First-principles data

Compound, Space group, System, Functional, Remark, CBM effective mass [mₑ]
C6H2B2Cl2O4, P-1, at 2 GPa, r²SCAN+D4, -, 1.56
monoclinic C4O2Se4, P21/c, under biaxial strain of -0.75% in the (010) plane, r²SCAN+D4, -, 2.42
Ruddlesden-Popper SnSr2O4, I4/mmm, -, MVS, -, 0.37
tetragonal MgBa4O5, I4/m, -, SCAN+rVV10, doubtful, 0.72
monoclinic LaYNa2Te4, P2/m, -, r²SCAN-L, doubtful, 0.54
cubic ScKFr2Cl6, Fm-3m, -, r2SCAN, doubtful, 2.69